RPBE ΔSCF on r2SCAN+rVV10 geometries run on Mo(110)-(2×1) with 0.5 ML of O in threefold hollow sites, surface Mo atom (bonded to 2 O and 10 Mo, and to N of the adsorbate; 1.0 Å below the adsorbate-free surface's top heavy atom) beside reacted HfCp(NMe2)3 (split into C9H17HfN2 (on Mo and O) and C2H6N (on Mo)), 0.89 nm⁻² coverage (remark: its lab check passed, but had no case like this; other products may be lower) finished: core-level Mo 3d5/2 binding energy (from the Fermi level, calibrated to one measured line) = 228.36 eV, core-level Mo 3d5/2 binding-energy shift (relative to the substrate's own line) = 0.47 eV
harmonic transition-state theory on RPBE//rev-vdW-DF2 run on the reaction CCN* → C2* + N* on Si-terminated tetragonal MoSi2(112) (remark: the surface itself rearranges; a much lower path may exist) finished: log10 of the backward rate constant in s⁻¹ (300 °C, per site at unit coverages) = 0.1
PBEsol ΔSCF on r2SCAN geometries run on zincite (zinc oxide), complex of tin replacing zinc and indium replacing zinc, charge +1, atom: O with 2 Zn at 1.97 to 1.99 Å, 1 In at 2.12 Å and 1 Sn at 2.20 Å, 2.1 Å from the defect (remark: such values missed their lab check) finished: core-level O 1s binding-energy shift (relative to the perfect crystal) = 0.22 eV
LAK on r2SCAN geometries run on amorphous In-Ga-Zn oxide (In:Ga:Zn = 1:1:4), Ga atom (bonded to 4 O; 3.95 Å from the defect) at interstitial H (charge -1; as a hydroxyl; nearest metals Ga at 2.5 Å, Zn at 2.6 Å, Zn at 2.6 Å, In at 2.6 Å and Zn at 2.7 Å) (remark: such values missed their lab check; a learned potential made the glass; it may ionize in a larger cell; metals trap two of the electrons, and in HSE06 such forms are almost never as stable as charge +1) finished: quadrupole coupling C_Q of ⁷¹Ga = -9.9 MHz
optB88-vdW//rev-vdW-DF2 run on Al(CH3)F adsorbed on Al/Co-terminated CoAl(110) (remark: the same calculation in rev-vdW-DF2 missed its lab check) finished: formation energy (against Al(s), CH4(g), HF(g) and H2(g)) = -2.53 eV
RPBE run on CaCu2Ge2 (I4/mmm) (remark: not checked against measurements) finished: Fermi surface area summed over both spins = 23.9 Å⁻², mean Fermi velocity = 8.74 ×10⁵ m/s, density of states at the Fermi level = 0.320 states/(eV atom)
HSE06 + one-dimensional multiphonon theory run on monoclinic HfO2 (P21/c), Au on Hf's site, net spin 1 μB at charge +2 and 0 μB at charge +1 (remark: the host also self-traps holes; such values missed their lab check badly, and real capture can be far faster) finished: direct multiphonon capture cross-section at 300 K (hole capture at charge +1) = 2.1e-20 cm², direct multiphonon capture cross-section at 150 K (hole capture at charge +1) = 1.9e-22 cm², direct multiphonon capture cross-section at 450 K (hole capture at charge +1) = 1.9e-19 cm², direct multiphonon capture coefficient at 300 K (hole capture at charge +1) = 1.4e-13 cm³/s, activation energy of the capture cross-section near 300 K (hole capture at charge +1) = 0.16 eV
HISS + transition-state theory with a kT/h prefactor run on a Si dangling bond (backed by two Si and one O) near the interface of SiO2 on Si0.75Ge0.25(001) strained to Si, 0.7 Å into the Si0.75Ge0.25 from interface 2, total charge 0, reaction: Si-H → bare Si + H in a nearby bond (remark: one path at one site in one model; the same calculation in HSE06 missed its lab check) finished: log10 of the zero-point-corrected forward rate per second (at 125 °C) = -27.2, log10 of the zero-point-corrected forward rate per second (at 400 °C) = -10.6, log10 of the zero-point-corrected reverse rate per second (at 125 °C) = 2.9, log10 of the zero-point-corrected reverse rate per second (at 400 °C) = 7.2
transition-state theory on optB88-vdW//r2SCAN+rVV10 run on clean tungsten (110) surface, reaction HfCl4 → HfCl3* + Cl* at a full inhibitor layer of 1,2,4-triazole (bound by triazole → C2H3N3*; 2.7 per nm²), less one molecule per cell,, in-plane cell area 1.48 nm², pressure of the gas 10 Pa (remark: not checked against measurements; an unconfirmed saddle; with estimated vibrations) finished: Arrhenius activation energy of the reaction from the adsorbed state (250 °C) = 0.20 eV, log10 of the rate constant of the reaction from the adsorbed state in s⁻¹ (250 °C) = 11.2, log10 of the reverse rate constant in s⁻¹ (250 °C) = 12.6, log10 of the forward rate per site in s⁻¹, ignoring the reverse reaction (250 °C) = 4.1
DFT (PBEsol) run on Lu-doped wurtzite AlN with Lu on 4.17% of cation sites, fully relaxed, single Al46Lu2N48 SQS finished: longitudinal sound speed along c at open circuit = 9.89 km/s
DD-PBE0 on HSE06 geometries run on alpha-quartz silica, complex of tin replacing silicon and carbon replacing oxygen, charge +1, spin 1/2, about C1 symmetry, nucleus: Si with 4 O at 1.59 to 1.70 Å, 2.93 Å from the atom with the most spin (remark: this charge is never the stable one) finished: net spin on the atom (in its Voronoi cell) = 0.007 electrons
HSE06 on r2SCAN geometries run on an extra Cu atom in amorphous Si2N2O, charge -1, Fermi level at mid-gap, mean over cells' lowest sites (remark: not checked against measurements; a learned potential made the glass; the guest binds to a flaw of the glass in some cells) finished: solution energy (against a free Cu atom) = -1.08 eV
HSE06 on r2SCAN geometries run on C (carbon) (Fd-3m), twinned slab bounded by two (111) twin boundaries three interplanar spacings apart, both interfaces combined (remark: not checked against measurements) finished: fault energy = 269 mJ/m²
DD-r2SCAN run on diamond-cubic germanium (Fd-3m), substitutional cobalt, overall spin moment 2 μB when the defect charge is -1, 3 μB when it is -2 (remark: depends on the cell's size; this level is far from its measurements; from an extrapolated curve; such barriers missed their lab check, and real ones can be far lower) finished: classical capture barrier from the configuration-coordinate curves (hole capture at charge -2) = 1.04 eV
hybrid DFT (HSE06) run on near-interface Si2O≡Si• center with added F in HfO2/Si(001), distance from interface 1 0.5 Å, within Si, upper (001) face adjoining HfO2 (remark: one site in one model; the site was built around H, so may be tight; a lower structure may be missing; not checked against measurements) finished: passivation reaction energy (negative if exothermic) exchanging atoms with F2 molecules (Fermi level at mid-gap of Si) = -5.31 eV, passivation reaction energy (negative if exothermic) from HF, releasing 1/2 H2 (Fermi level at mid-gap of Si) = -2.41 eV
hybrid DFT (HSE06) run on 4H-silicon carbide, fluorine interstitial (remark: a lower state may be missing; this method missed its lab check) finished: highest stable charge = 1 e, lowest stable charge = -1 e
ωB97M-V//ωB97X-D3(BJ) run on gas-phase dissociative electron attachment e⁻ + Hf(iPr)Cl3 → HfCl3 + iPr⁻ (remark: not checked against measurements) finished: thermochemical threshold energy at 0 K = 3.33 eV
rev-vdW-DF2 run on surface reaction Ru(CO)3_ads → Ru(CO)2_ads + CO_ads over Ru(10-11) (remark: this method puts whole depositions too far uphill; a ligand is bound by another atom than usual) finished: reaction energy (each species adsorbed separately) = -0.70 eV
scalar-relativistic r2SCAN run on free pair of neutral aluminum and bismuth atoms, most stable electronic state found, plus sign indicates excess positive charge on the Bi side finished: dipole moment (0.25 Å apart) = 0.30 D, dipole moment (0.3 Å apart) = 1.51 D, dipole moment (0.35 Å apart) = 2.54 D, dipole moment (0.4 Å apart) = 2.50 D, dipole moment (0.45 Å apart) = -0.42 D, dipole moment (0.5 Å apart) = -0.95 D
r2SCAN+rVV10 run on initially bare RuO2(110), after replacing 0.9 O per nm² by 2 Cl each, reaction O(surface) + 2 HCl(g) → 2 Cl(surface) + H2O(g), 1.18 nm² cell (remark: not checked against measurements) finished: mean reaction energy (from zero up to this coverage) = -2.40 eV
hybrid DFT (HSE06) run on ferroelectric LiNbO3 (R3c), Cu on Li's site (remark: less sure for a partly filled d or f shell; the host's gap is unsure; this method missed its lab check) finished: transition level above valence band (+2/+1) = 1.55 eV, transition level below conduction band (+2/+1) = 3.68 eV, transition level above valence band (+1/0) = 3.20 eV, transition level below conduction band (+1/0) = 2.03 eV
PBEsol on r2SCAN+rVV10 geometries run on substrate-free Hf0.5Zr0.5O2 film with a thickness of 5 cation layers, cut parallel to the (111) plane of the polar Pca21 crystal, 1 HF adsorbed for every 45 Å² of each face, alternately stacked Hf and Zr planes, polar direction parallel to c (remark: not checked against measurements; includes the effect of the field from its faces' net charge) finished: excess energy per surface area (mean of both faces, relative to the crystal and free HF at 0 K) = 0.619 J/m², energy relative to the bulk monoclinic (P21/c) phase and free HF at 0 K = 230.5 meV per cation, energy change from the bare film (per HF taken up, negative if favorable) = -2.072 eV
HSE06 on r2SCAN geometries run on amorphous oxide with a metal composition of In:Ga:Zn = 2:2:1, O atom (bonded to 2 In and 1 Ga; 1.87 Å from the defect) at interstitial H (charge -1; as a hydroxyl; nearest metals Ga at 2.6 Å, In at 2.6 Å, Ga at 2.6 Å, In at 2.7 Å and Ga at 3.1 Å) (remark: such values missed their lab check; a learned potential made the glass; it may ionize in a larger cell; metals trap two of the electrons, and in HSE06 such forms are almost never as stable as charge +1) finished: quadrupole coupling C_Q of ¹⁷O = 3.85 MHz
DFT (r2SCAN) run on WO3 (P21/c), Zr on W's site (remark: this charge state isn't settled) finished: distance from the Zr atom to its nearest neighbour, O (charge +2) = 1.94 Å, displacement of the Zr atom from the lattice site (charge +2) = 0.62 Å, distance from the Zr atom to its nearest neighbour, O (charge +1) = 1.96 Å, displacement of the Zr atom from the lattice site (charge +1) = 0.48 Å, distance from the Zr atom to its nearest neighbour, O (charge -2) = 1.95 Å, displacement of the Zr atom from the lattice site (charge -2) = 0.04 Å
harmonic transition-state theory on rev-vdW-DF2 run on elementary step CH3NCH2CHN(CH2)CH3* → CH3NCH2CH* + CH3NCH2* on NiSi(111) with mixed Ni/Si termination (remark: this method missed its lab check on barriers) finished: log10 of the forward rate constant in s⁻¹ (200 °C) = 4.7, log10 of the forward rate constant in s⁻¹ (300 °C) = 6.4, log10 of the forward rate constant in s⁻¹ (400 °C) = 7.5, log10 of the backward rate constant in s⁻¹ (300 °C, per site at unit coverages) = -7.2
PBEsol on HSE06 geometries run on β-silicon nitride, gallium replacing silicon, charge 0, spin 1/2, about Cs symmetry, nucleus: Si with 4 N at 1.68 to 1.76 Å, 3.48 Å from the atom with the most spin, mean of 2 alike (remark: the isotropic part lacks core polarization) finished: isotropic ²⁹Si hyperfine coupling a = 3.99 MHz, axial ²⁹Si hyperfine coupling b (A∥ = a + 2b) = -0.27 MHz
ωB97M-V/C-PCM//B3LYP-D4 run on the aqueous oxidation of the Si-Si bond of SiH3-SiH3 (a cluster model of silicon) by peracetic acid, 3 further explicit waters, etchant at 1 mol/L, one-step oxidation (remark: this method missed its lab check) finished: Gibbs energy barrier at 25 °C (largest rise from the reactants or any minimum reached first) = 133.7 kJ/mol, log10 of the Eyring rate per bond in s⁻¹ (25 °C, 1 mol/L of etchant) = -10.6
PBE0-D3(BJ)//ωB97X-D3(BJ) run on electron-attachment-induced fragmentation of vapor-phase CHClI into CHI⁻ and neutral Cl (remark: not checked against measurements) finished: thermochemical threshold energy at 0 K = 2.14 eV
r2SCAN+SOC run on LuPdAl (P-62m) (remark: not checked against measurements; the lattice has imaginary phonons at 295 K in one or more functionals) finished: product ρλ of resistivity and mean free path (constant mean free path, along a) = 17.8 ×10⁻¹⁶ Ω m², product ρλ of resistivity and mean free path (constant mean free path, along c) = 7.80 ×10⁻¹⁶ Ω m², product ρλ of resistivity and mean free path (constant mean free path, averaged over directions) = 12.5 ×10⁻¹⁶ Ω m²
scalar-relativistic Hartree-Fock run on free pair of neutral copper and cadmium atoms, lowest-lying state found, central collision (b = 0), energy in the centre-of-mass frame (remark: not checked against measurements) finished: distance of closest approach (at 1 eV) = 2.205 Å, distance of closest approach (at 3 eV) = 1.933 Å, distance of closest approach (at 10 eV) = 1.640 Å, distance of closest approach (at 30 eV) = 1.381 Å, distance of closest approach (at 100 eV) = 1.105 Å, distance of closest approach (at 300 eV) = 0.854 Å
harmonic transition-state theory on r2SCAN+rVV10//rev-vdW-DF2 run on reaction Cu(CH3N(CH3)CH2C(CH3)O)(dmap)* → Cu(dmap)* + CH3N(CH3)CH2C(CH3)O* on Al-terminated θ-CuAl2(001), dmap: 1-dimethylamino-2-propoxide (remark: the same calculation in rev-vdW-DF2 missed its lab check on barriers; an earlier saddle may be higher) finished: log10 of the backward rate constant in s⁻¹ (300 °C, per site at unit coverages) = 0.0
PBEsol on r2SCAN+rVV10 geometries run on a free-standing (100) film of 6 cation layers cut from rutile (P42/mnm) TiO2, at -2% biaxial strain, bare (remark: not checked against measurements) finished: surface energy (mean of both faces, relative to the equally strained crystal) = 0.85 J/m², magnitude of the difference between its faces' vacuum levels = 0.01 eV